Computed values

* HfS₂ [P3̄m1], at the lattice parameters of HfSe₂: r2SCAN+D3(BJ) average nearest-neighbor distance 2.566 Å, ⟨d⟩ from the S site to its 3 NNs 2.566 Å
* L10 CoPt [P4/mmm], sheared by +3.38% between the [100] and [001] axes: DFT (r2SCAN) average nearest-neighbor distance 2.625 Å, shortest bond length from Co to its first coordination sphere 2.625 Å, longest center-to-vertex distance in the Co coordination polyhedron 2.688 Å
* HfV₂C₂ [R3̄m], uniaxial [112̄0] strain of +3%, laterally clamped: DFT (r2SCAN) average nearest-neighbor distance 2.084 Å, shortest bond length from V to its first coordination sphere 2.034 Å, longest center-to-vertex distance in the V coordination polyhedron 2.066 Å
* C10H6Al2F4N4 [C2/m], on the lattice of C10H6Ga2F4N4: HSE06+D3 average nearest-neighbor distance 1.285 Å, ⟨d⟩ from the Al site to its 4 NNs 1.775 Å